First-principles data

[r²SCAN] Y4GeN3 (P6_3/mmc): real relative permittivity (n² − k²) at 633 nm = -1.8, imaginary part of the dielectric function at 633 nm = 6.7
[r²SCAN] Ca3NiZn intermetallic (C2/m): real relative permittivity (n² − k²) at 633 nm = -8.1, imaginary part of the dielectric function at 633 nm = 10
[r²SCAN] Mg2HfPd8 intermetallic (C2/m): real relative permittivity (n² − k²) at 633 nm = -2.0, imaginary part of the dielectric function at 633 nm = 22
[r²SCAN] Nb2PtAu intermetallic (Cmmm): real relative permittivity (n² − k²) at 633 nm = -11, imaginary part of the dielectric function at 633 nm = 24
[r²SCAN] La2CdIn5 intermetallic (I4/mmm): real relative permittivity (n² − k²) at 633 nm = -20, imaginary part of the dielectric function at 633 nm = 21
[r²SCAN] Ti8C2N3 (C2/m): real relative permittivity (n² − k²) at 633 nm = 1.8, imaginary part of the dielectric function at 633 nm = 21
[r²SCAN] RhPtP (Pcca): real relative permittivity (n² − k²) at 633 nm = 0.10, imaginary part of the dielectric function at 633 nm = 18
[r²SCAN] Sc6PtCu5 intermetallic (Cmmm): real relative permittivity (n² − k²) at 633 nm = -4.1, imaginary part of the dielectric function at 633 nm = 7.5